Computed values

At the r2SCAN+rVV10 level, pentakis(dimethylamido)tantalum adsorbed on a full inhibitor layer of acetylacetone (enol) (bound by Hacac → C5H7O2* + ½ H2; 2.5 per nm²) on clean Ru(0001) (1.57 nm² of surface per supercell) (remark: not checked against measurements) shows a molecular adsorption energy, E(surface + molecule) − E(surface) − E(molecule) of -1.07 eV.
At the RPBE-D3//r2SCAN+rVV10 level, CH₂F₂ adsorbed at the bare (0001) face of α-Al₂O₃ (associative (non-dissociative) adsorption at 0.73 nm⁻²) (remark: not checked against measurements) shows an Ead (negative values indicate attraction to the surface) of -0.73 eV.
According to HSE06, C_B–V_N complex in free-standing monolayer h-BN (remark: a lower bound, as the guest's own compounds aren't counted; not checked against measurements) has an E_f(q=0) under B-rich conditions with graphite as the C reference of 7.63 eV and an E_f(q=0) under N-rich conditions with graphite as the C reference of 7.63 eV.
According to scalar-relativistic Hartree-Fock, the B + As system (two neutral atoms in free space) (lowest-energy electronic solution found, vs. two non-interacting atoms) (remark: not checked against measurements) has a potential energy of interaction with the atoms 0.35 Å apart of 976.6 eV, a potential energy of interaction with the atoms 0.4 Å apart of 704.8 eV, a potential energy of interaction with the atoms 0.45 Å apart of 506.5 eV, a potential energy of interaction with the atoms 0.5 Å apart of 367.9 eV, a potential energy of interaction with the atoms 0.6 Å apart of 204.5 eV and a potential energy of interaction with the atoms 0.7 Å apart of 121.9 eV.
According to transition-state theory on rev-vdW-DF2//r2SCAN+rVV10, the reaction N-H* + ZrCp(NMe2)3 → N-Zr(C5H5)(NMe2)2* + HNMe2 (first ligand exchange) on AlN(10-10), with one NH2 on each top Al and one H on each top N (0.93 nm² cell) (remark: r2SCAN+rVV10 missed its lab check on barriers) has a log₁₀ of the first-order rate constant for reaction from the adsorbed state, in s⁻¹, at 100 °C of -0.6, a log₁₀ of the first-order rate constant for reaction from the adsorbed state, in s⁻¹, at 200 °C of 2.1, a log₁₀ of the first-order rate constant for reaction from the adsorbed state, in s⁻¹, at 300 °C of 3.9 and a log₁₀ of the first-order rate constant for reaction from the adsorbed state, in s⁻¹, at 400 °C of 5.1.
According to transition-state theory on r2SCAN+rVV10, tricarbonyl(trimethylenemethane)ruthenium adsorbed on a full inhibitor layer of methanesulfonic acid (bound by MeSO3H + OH* → CH3SO3* + H2O; 0.7 per nm²) on methyl-functionalized amorphous SiO₂ (model of SiOCH) with 2.8 Si-CH₃/nm² and 1.4 OH/nm² (surface cell area 1.45 nm², p = 10 Pa) (remark: not checked against measurements; one patch of a glass that a learned potential made; the slab may have a lower form; with estimated vibrations) has a common logarithm of the fraction of sites occupied by the intact molecule at equilibrium at 250 °C, disregarding reactions of -9.9.
According to r²SCAN, an Ir-for-Si substitution in beta-Si₃N₄ (spin magnetic moments of 1 and 0 μB in charge states -2 and -3, respectively, metastable in charge state -2) (remark: the spin is unsure) has a mass-weighted structural difference ΔQ = (Σ mi ΔR_i²)^½ between charge states -2 and -3 of 5.29 amu^½ Å and a max. atomic displacement, -2/-3 of 0.77 angstrom.
At the HSE06+D3(BJ)//r2SCAN+rVV10 level, a 4-atom nickel nucleus on the surface of monolayer MoSe₂ (best structure from the search, no reaction with the substrate) (remark: the same calculation in r2SCAN+rVV10 missed its lab check; rests on an intact structure that is metastable against reacting with the surface) shows an energy gain per atom on clustering of isolated adatoms (positive if clustering is favourable) of 0.13 eV, a per-atom atomisation energy of the adsorbed cluster into gas-phase atoms, leaving the clean slab of 2.25 eV and a splitting energy into 2-atom + 2-atom adsorbed clusters of 1.23 eV.
According to PBEsol (partly with r2SCAN force constants) + T-matrix and Boltzmann transport, a Sc-for-In substitution in rhombohedral GaInZnO₄ (R3m) (charge-neutral defect, ordered configuration, averaged over crystal directions) (remark: the same calculation in r2SCAN missed its lab check; the real, disordered material conducts heat much less well) has a κph (T = 300 K, n_def = 1 × 10¹⁷ cm⁻³) of 23.2 W/(m K), a lattice thermal conductivity at 300 K for a defect concentration of 1 × 10¹⁸ cm⁻³ of 23.2 W/(m K), a lattice thermal conductivity at 300 K for a defect concentration of 1 × 10¹⁹ cm⁻³ of 23.1 W/(m K), a 300 K lattice thermal conductivity at a defect density of 1E20 cm-3 of 22.0 W/(m K) and a lattice thermal conductivity κL (300 K, 1e21 defects/cm³) of 17.2 W/(m K).
At the rev-vdW-DF2 level, an adlayer of Me-amd on Ni/Si-terminated NiSi(010) (axes b < a < c) (1.73 nm² cell, Me-amd: N,N'-dimethylacetamidinate) (remark: a forced packing, past saturation) shows a WF at 4.0 per nm² of 1.90 eV and a q_Bader per adsorbate (average, 4.0 nm⁻²) of -0.92 e.
At the B2GP-PLYP-D3(BJ)//ωB97X-D3(BJ) level, CFBr₂⁺ formation from gas-phase CFBr₃ (e⁻ + CFBr₃ → CFBr₂⁺ + Br + 2e⁻) (remark: this method's mean absolute error is over its lab check's limit) shows a thermodynamic energy threshold E_thr at 0 K of 10.42 eV.
At the rev-vdW-DF2 level, a coherent epitaxial Nb film on Rh(100) (remark: the same calculation in r2SCAN+rVV10 missed its lab check on wetting; the program warned about an electronic state) shows a monolayer binding energy per adatom, relative to atoms in vacuum, for the first ML (> 0 if bound) of 7.56 eV.